Computed values

| Crystal | Space group | System | Method | Result |
|---|---|---|---|---|
| bixbyite indium oxide | - | C substitutional on O, defect charge -1, spin magnetic moment 1 μ$_B$ | DFT-PBEsol | C–In distance (4th nearest In atom) 2.33 Å; bond-stretching force constant k between C and its 4th closest In atom 2.6 eV/Å² |
| zinc-blende indium arsenide | F$\bar{4}$3m | C substitutional on As, q = -1 | DFT-PBEsol | C–In distance to the 4 nearest In neighbors 2.26 Å |